HfZrS4 (P-3m1), -4.5% uniaxial strain along [1-100], other dimensions held
functional: PBEsol
hole eff. mass (directional harmonic avg.): 0.310 mₑ

ScN (P63/mmc), +1.12% shear strain between [0001] and [1-100]
functional: LDA
remark: doubtful: the gap is so narrow that the bands may be inverted
hole eff. mass (directional harmonic avg.): 0.326 mₑ

AlGa₂InP₄ (No. 6)
functional: PBE
hole eff. mass (directional harmonic avg.): 0.220 mₑ

InLiO₆P₂ (No. 5)
functional: LDA
remark: doubtful
hole eff. mass (directional harmonic avg.): 3.323 mₑ

I₄PbSn (No. 166)
functional: r2SCAN+rVV10
remark: doubtful
hole eff. mass (directional harmonic avg.): 1.232 mₑ

O₈Si₃Zr (No. 156)
functional: PBE
hole eff. mass (directional harmonic avg.): 1.682 mₑ

α-cristobalite-like carbon dioxide, under biaxial strain of -2.4% in the (001) plane
functional: PBEsol+D3
hole eff. mass (directional harmonic avg.): 1.386 mₑ

laffittite (AgAsHgS₃), under biaxial strain of -3% in the (001) plane
functional: PBEsol
remark: doubtful
hole eff. mass (directional harmonic avg.): 0.750 mₑ

O₉Pb₃Ti₂Zr (No. 123)
functional: r²SCAN
hole eff. mass (directional harmonic avg.): 0.463 mₑ

AlCu₂GaO₄ (No. 164)
functional: LDA
remark: doubtful
hole eff. mass (directional harmonic avg.): 1.346 mₑ

tungsten sulfide selenide (No. 187), ε_[112̄0] = -1.5%, uniaxial
functional: PBE+D3(BJ)
hole eff. mass (directional harmonic avg.): 0.836 mₑ
E(ε) − E(0): 3.050 meV atom⁻¹
σ_uniaxial (tensile > 0): -3.469 GPa

CdS (P63mc)
functional: PBEsol
hole eff. mass (directional harmonic avg.): 0.321 mₑ
expt.: CdS (wurtzite, zincblende): hole mass = 0.8 m_e (300 K)